Task: estimate the PBEsol result for tetragonal Ga2InSb3 (space group I-4m2).
Answer: arithmetic mean of the Voigt and Reuss shear moduli 25.87 GPa, E_Hill 65.82 GPa, C11 86.08 GPa, C12 21.90 GPa, C13 36.12 GPa and C33 73.19 GPa